Calculated properties

r²SCAN ΔSCF predicts that a vacancy–H defect pair (V<sub>Si</sub>–H<sub>i</sub>) in diamond cubic Si (charge +1, atom: Si with 1 H at 1.48 Å and 3 Si at 2.34 Å, 1.5 Å from the defect) (remark: such values missed their lab check; one k-point can split like atoms by about 0.3 eV; the frozen core may make Si's shifts 10 to 20% too large) has an initial-state term of ΔE<sub>B</sub>(Si 2p) (defective minus perfect crystal) of -0.09 eV and a final-state contribution to the Si 2p core-level shift relative to the perfect crystal of 0.15 eV.